DFT results

Calculations on HfSbTe (Immm, #71) with Boltzmann equation in r2SCAN (remark: without scattering by electrons; metallic, and in good metals electrons carry most of the heat; the lattice part leaves out scattering by electrons, so may be too high) yield a κ_L anisotropy (max/min) at room temperature from the r²SCAN phonon BTE of 1.56, a κ_lat along the lowest-conductivity axis (T = 300 K, BTE, r²SCAN) of 8.24 W/m·K and a κ_l,avg (300 K, phonon BTE, r2SCAN) of 9.96 W/m·K.
With Boltzmann equation in r2SCAN, we obtain for rutile-type palladium(II) fluoride (P42/mnm, #136) (remark: without scattering by spins) a κ_L anisotropy (max/min) at room temperature from the r²SCAN phonon BTE of 1.57, a κ_lat along the lowest-conductivity axis (T = 300 K, BTE, r²SCAN) of 9.11 W/m·K and an average κ_L (r2SCAN, 300 K) of 10.8 W/m·K.
With Boltzmann equation in r2SCAN, we obtain for RuTiBiO6 (P312, #149) (remark: without scattering by spins) a κ_L anisotropy (max/min) at room temperature from the r²SCAN phonon BTE of 1.32, a κ_lat along the lowest-conductivity axis (T = 300 K, BTE, r²SCAN) of 2.30 W/m·K and an average κ_L (r2SCAN, 300 K) of 2.8 W/m·K.
Calculations on CuVF6 (P-1) with Boltzmann equation in r2SCAN (remark: without scattering by spins) yield a κ_L anisotropy (max/min) at room temperature from the r²SCAN phonon BTE of 2.99, a κ_lat along the lowest-conductivity axis (T = 300 K, BTE, r²SCAN) of 2.05 W/m·K and an average κ_L (r2SCAN, 300 K) of 4.09 W/m·K.
With Boltzmann equation in r2SCAN+rVV10, we obtain for Al4CdAs4Se (R3m, #160) a κ_L anisotropy (max/min) at room temperature from the r²SCAN phonon BTE of 3.92, a κ_lat along the lowest-conductivity axis (T = 300 K, BTE, r²SCAN) of 5.32 W/m·K, a mode-averaged phonon linewidth normalized by frequency at room temperature in r2SCAN with van der Waals corrections of 0.7 % and a κ_l,avg (300 K, phonon BTE, r2SCAN) of 15.70 W/m·K.
Calculations on MnBa2Te3 (Pnma, #62) with Boltzmann equation in r2SCAN (remark: without scattering by spins) yield a κ_L anisotropy (max/min) at room temperature from the r²SCAN phonon BTE of 1.84, a κ_lat along the lowest-conductivity axis (T = 300 K, BTE, r²SCAN) of 0.88 W/m·K, a κ_l,avg (300 K, phonon BTE, r2SCAN) of 1.15 W/m·K and a direction-averaged κ_L (r2SCAN, 300 K, 50 nm grains) of 0.8 W/m·K.
Calculations on Sn2TeS2 (Ama2, #40) with Boltzmann equation in r2SCAN+rVV10 (remark: without scattering by electrons; metallic, and in good metals electrons carry most of the heat; the lattice part leaves out scattering by electrons, so may be too high) yield a κ_L anisotropy (max/min) at room temperature from the r²SCAN phonon BTE of 1.79, a κ_lat along the lowest-conductivity axis (T = 300 K, BTE, r²SCAN) of 0.48 W/m·K and a κ_l,avg (300 K, phonon BTE, r2SCAN) of 0.62 W/m·K.
With Boltzmann equation in r2SCAN+rVV10, we obtain for BiGa2As (I-42d, #122) (remark: without scattering by electrons) a κ_L anisotropy (max/min) at room temperature from the r²SCAN phonon BTE of 1.10, a κ_lat along the lowest-conductivity axis (T = 300 K, BTE, r²SCAN) of 10.40 W/m·K and an isotropically averaged lattice contribution to the thermal conductivity at room temperature (vdW-corrected r2SCAN) of 11.09 W/m·K.
Calculations on Zn2MgTe3 (Cc, #9) with Boltzmann equation in r2SCAN yield a κ_L anisotropy (max/min) at room temperature from the r²SCAN phonon BTE of 1.10, a κ_lat along the lowest-conductivity axis (T = 300 K, BTE, r²SCAN) of 11.57 W/m·K, a mean fractional phonon linewidth ⟨Γ/ω⟩ at room temperature from r²SCAN of 1.0 % and an average κ_L (r2SCAN, 300 K) of 12.03 W/m·K.
With Boltzmann equation in r2SCAN, we obtain for CeOs4B4 (P42/n) (remark: without scattering by electrons or spins) a κ_L anisotropy (max/min) at room temperature from the r²SCAN phonon BTE of 1.96, a κ_lat along the lowest-conductivity axis (T = 300 K, BTE, r²SCAN) of 12.12 W/m·K and an average κ_L (r2SCAN, 300 K) of 16.0 W/m·K.
With Boltzmann equation in r2SCAN, we obtain for HgMg4S5 (R3m, #160) a κ_L anisotropy (max/min) at room temperature from the r²SCAN phonon BTE of 7.62, a κ_lat along the lowest-conductivity axis (T = 300 K, BTE, r²SCAN) of 1.19 W/m·K, a mean fractional phonon linewidth ⟨Γ/ω⟩ at room temperature from r²SCAN of 2.8 % and a κ_l,avg (300 K, phonon BTE, r2SCAN) of 6.44 W/m·K.
With Boltzmann equation in r2SCAN, we obtain for vanadium monosulfide (P63/mmc, #194) (remark: without scattering by spins) a κ_L anisotropy (max/min) at room temperature from the r²SCAN phonon BTE of 1.50, a κ_lat along the lowest-conductivity axis (T = 300 K, BTE, r²SCAN) of 16.14 W/m·K and an average κ_L (r2SCAN, 300 K) of 19.2 W/m·K.
Calculations on CuIn3Sb2Te2 (P-4m2) with Boltzmann equation in r2SCAN (remark: without scattering by electrons) yield a κ_L anisotropy (max/min) at room temperature from the r²SCAN phonon BTE of 1.32, a κ_lat along the lowest-conductivity axis (T = 300 K, BTE, r²SCAN) of 5.59 W/m·K and an average κ_L (r2SCAN, 300 K) of 6.79 W/m·K.
With Boltzmann equation in r2SCAN+rVV10, we obtain for CuY2Se (Cmcm, #63) (remark: without scattering by electrons; metallic, and in good metals electrons carry most of the heat; the lattice part leaves out scattering by electrons, so may be too high) a κ_L anisotropy (max/min) at room temperature from the r²SCAN phonon BTE of 3.78, a κ_lat along the lowest-conductivity axis (T = 300 K, BTE, r²SCAN) of 2.25 W/m·K and an isotropically averaged lattice contribution to the thermal conductivity at room temperature (vdW-corrected r2SCAN) of 6.42 W/m·K.
Calculations on Mn3Li2O7 (P-1, #2) with Boltzmann equation in r2SCAN (remark: without scattering by spins) yield a κ_L anisotropy (max/min) at room temperature from the r²SCAN phonon BTE of 5.53, a κ_lat along the lowest-conductivity axis (T = 300 K, BTE, r²SCAN) of 3.90 W/m·K and an average κ_L (r2SCAN, 300 K) of 15.09 W/m·K.
With Boltzmann equation in r2SCAN, we obtain for CrAl3Mg2S8 (R-3m, #166) (remark: without scattering by spins) a κ_L anisotropy (max/min) at room temperature from the r²SCAN phonon BTE of 1.20, a κ_lat along the lowest-conductivity axis (T = 300 K, BTE, r²SCAN) of 11.52 W/m·K and an average κ_L (r2SCAN, 300 K) of 12.27 W/m·K.
With Boltzmann equation in r2SCAN, we obtain for Zn2GeS4 (I-42m, #121) a κ_L anisotropy (max/min) at room temperature from the r²SCAN phonon BTE of 1.62, a κ_lat along the lowest-conductivity axis (T = 300 K, BTE, r²SCAN) of 10.37 W/m·K, a mean fractional phonon linewidth ⟨Γ/ω⟩ at room temperature from r²SCAN of 1.4 % and a κ_l,avg (300 K, phonon BTE, r2SCAN) of 12.52 W/m·K.
Calculations on tin ditelluride (P-3m1, #164) with Boltzmann equation in r2SCAN+rVV10 (remark: without scattering by electrons; metallic, and in good metals electrons carry most of the heat; the lattice part leaves out scattering by electrons, so may be too high) yield a κ_L anisotropy (max/min) at room temperature from the r²SCAN phonon BTE of 4.68, a κ_lat along the lowest-conductivity axis (T = 300 K, BTE, r²SCAN) of 0.72 W/m·K and a κ_l,avg (300 K, phonon BTE, r2SCAN) of 2.48 W/m·K.
Calculations on Cu3SbTe4 (I-42m, #121) with Boltzmann equation in r2SCAN (remark: without scattering by electrons; metallic, and in good metals electrons carry most of the heat; the lattice part leaves out scattering by electrons, so may be too high) yield a κ_L anisotropy (max/min) at room temperature from the r²SCAN phonon BTE of 1.24, a κ_lat along the lowest-conductivity axis (T = 300 K, BTE, r²SCAN) of 5.10 W/m·K, a κ_l,avg (300 K, phonon BTE, r2SCAN) of 5.91 W/m·K and a direction-averaged κ_L (r2SCAN, 300 K, 20 nm grains) of 1.75 W/m·K. Measurements on Cu3SbTe4 (phase not stated) find a thermal conductivity of 5 W/(m K) (300 K).
Calculations on Ra2Ge (Fm-3m) with Boltzmann equation in r2SCAN (remark: without scattering by electrons; metallic, and in good metals electrons carry most of the heat; the lattice part leaves out scattering by electrons, so may be too high) yield a κ_L anisotropy (max/min) at room temperature from the r²SCAN phonon BTE of 1.00, a κ_lat along the lowest-conductivity axis (T = 300 K, BTE, r²SCAN) of 2.21 W/m·K and a κ_l,avg (300 K, phonon BTE, r2SCAN) of 2.21 W/m·K.
Calculations on yttrium orthovanadate (I41/amd, #141) with Boltzmann equation in r2SCAN yield a κ_L anisotropy (max/min) at room temperature from the r²SCAN phonon BTE of 1.43, a κ_lat along the lowest-conductivity axis (T = 300 K, BTE, r²SCAN) of 8.05 W/m·K, a mean fractional phonon linewidth ⟨Γ/ω⟩ at room temperature from r²SCAN of 1.9 % and a κ_l,avg (300 K, phonon BTE, r2SCAN) of 9.19 W/m·K. When it is measured, the thermal conductivity is 7 W/(m K) (single crystal, along a, undoped, approximate literature average).
Calculations on La2SnO (P4/nmm) with Boltzmann equation in r2SCAN (remark: without scattering by electrons; metallic, and in good metals electrons carry most of the heat; the lattice part leaves out scattering by electrons, so may be too high) yield a κ_L anisotropy (max/min) at room temperature from the r²SCAN phonon BTE of 2.46, a κ_lat along the lowest-conductivity axis (T = 300 K, r²SCAN) of 3.27 W/m·K and a κ_l,avg (300 K, phonon BTE, r2SCAN) of 6.47 W/m·K.
With Boltzmann equation in r2SCAN, we obtain for FeMg2BiO6 (R3, #146) (remark: without scattering by spins) a κ_L anisotropy (max/min) at room temperature from the r²SCAN phonon BTE of 1.07, a κ_lat along the lowest-conductivity axis (T = 300 K, BTE, r²SCAN) of 7.80 W/m·K and an average κ_L (r2SCAN, 300 K) of 7.99 W/m·K.
With Boltzmann equation in r2SCAN, we obtain for FeSi-type RuGe a κ_L anisotropy (max/min) at room temperature from the r²SCAN phonon BTE of 1.00, a κ_lat along the lowest-conductivity axis (T = 300 K, BTE, r²SCAN) of 8.95 W/m·K, a mean fractional phonon linewidth ⟨Γ/ω⟩ at room temperature from r²SCAN of 0.7 % and a κ_l,avg (300 K, phonon BTE, r2SCAN) of 8.95 W/m·K.